Q: What does GGA-PBEsol give for the (10-10) face of Au5Cu (#189) (film thickness 17.0 Å)?
A: The surface energy is 1.25 J/m².